La4Rh7As6 (Im-3m) by r2SCAN meta-GGA -> colour parameter L* 73, CIELAB a* 4, CIELAB yellow-blue coordinate b* 9, C*ab 9
Hf3TaC4 (R-3m) by r2SCAN meta-GGA -> colour parameter L* 68, CIELAB a* -3, CIELAB yellow-blue coordinate b* 0.00, C*ab 3
YPt2Al3 (P6/mmm) by r2SCAN meta-GGA -> colour parameter L* 78, CIELAB a* 1, CIELAB yellow-blue coordinate b* 6, C*ab 6
HfFe4Rh (F-43m) by r2SCAN meta-GGA -> colour parameter L* 83, CIELAB a* 0.00, CIELAB yellow-blue coordinate b* 7, C*ab 7
Ag2ZnInS4 (I-4) by r2SCAN meta-GGA -> colour parameter L* 41, CIELAB a* 0.00, CIELAB yellow-blue coordinate b* -11, C*ab 11
PdCuAu2 (P4/mmm) by r2SCAN meta-GGA -> colour parameter L* 83, CIELAB a* 1, CIELAB yellow-blue coordinate b* 8, C*ab 8
Sc6Ag5Zn (Immm) by r2SCAN meta-GGA -> colour parameter L* 67, CIELAB a* 7, CIELAB yellow-blue coordinate b* -4, C*ab 8
ordered AuIn0.5Al0.5 (R-3m) by r2SCAN meta-GGA -> colour parameter L* 92, CIELAB a* -1, CIELAB yellow-blue coordinate b* 3, C*ab 3
ScNi4Al3 (R-3m) by r2SCAN meta-GGA -> colour parameter L* 74, CIELAB a* 1, CIELAB yellow-blue coordinate b* 5, C*ab 5
HfTaCu2Ge4 (P4mm) by r2SCAN meta-GGA -> colour parameter L* 80, CIELAB a* 0.00, CIELAB yellow-blue coordinate b* 4, C*ab 4
Rh5Ga6 (Immm) by r2SCAN meta-GGA -> colour parameter L* 76, CIELAB a* 6, CIELAB yellow-blue coordinate b* 5, C*ab 8
La2Rh3AuGe4 (P-4m2) by r2SCAN meta-GGA -> colour parameter L* 72, CIELAB a* 5, CIELAB yellow-blue coordinate b* 2, C*ab 5
LaPt4Zn6 (P-6m2) by r2SCAN meta-GGA -> colour parameter L* 86, CIELAB a* 0.00, CIELAB yellow-blue coordinate b* 9, C*ab 9
Ba2Y3Se6 (C2/m) by r2SCAN+rVV10 -> colour parameter L* 46, CIELAB a* 0.00, CIELAB yellow-blue coordinate b* -9, C*ab 9
Sr3Rh2Ga9 (Immm) by r2SCAN meta-GGA -> colour parameter L* 78, CIELAB a* 0.00, CIELAB yellow-blue coordinate b* 3, C*ab 3
HfPt6Zn5 (Cmmm) by r2SCAN meta-GGA -> colour parameter L* 77, CIELAB a* 0.00, CIELAB yellow-blue coordinate b* 0.00, C*ab 1
Hf4RhCu (P4/mmm) by r2SCAN meta-GGA -> colour parameter L* 78, CIELAB a* 1, CIELAB yellow-blue coordinate b* 1, C*ab 1
Ca3Ga2Si4 (C2/m) by r2SCAN meta-GGA -> colour parameter L* 62, CIELAB a* 7, CIELAB yellow-blue coordinate b* -16, C*ab 17
Pt4Au5 (I4/mmm) by r2SCAN meta-GGA -> colour parameter L* 84, CIELAB a* 0.00, CIELAB yellow-blue coordinate b* 4, C*ab 4
YScNiCu (F-43m) by r2SCAN meta-GGA -> colour parameter L* 73, CIELAB a* -6, CIELAB yellow-blue coordinate b* 3, C*ab 7
Ti6CBi (R-3m) by r2SCAN meta-GGA -> colour parameter L* 81, CIELAB a* -2, CIELAB yellow-blue coordinate b* 7, C*ab 7
Ti5Ta5P6 (Amm2) by r2SCAN meta-GGA -> colour parameter L* 79, CIELAB a* 1, CIELAB yellow-blue coordinate b* 3, C*ab 3
CaNiPdAl5 (Imm2) by r2SCAN meta-GGA -> colour parameter L* 78, CIELAB a* 1, CIELAB yellow-blue coordinate b* -3, C*ab 3
YPdAuSi2 (I-4m2) by r2SCAN meta-GGA -> colour parameter L* 74, CIELAB a* 4, CIELAB yellow-blue coordinate b* 5, C*ab 6